{"formula": "La6C2BiSb", "sg": "Fm-3m, #225", "xc": "MACE-MPA-0 (machine-learned potential)", "enthalpy of formation [eV atom⁻¹]": -0.6}
{"formula": "Cu4MnNiGe2S8", "sg": "Amm2", "xc": "DFT-r2SCAN", "remark": "doubtful: it includes the strain energy of another functional's geometry", "enthalpy of formation [eV atom⁻¹]": -0.5}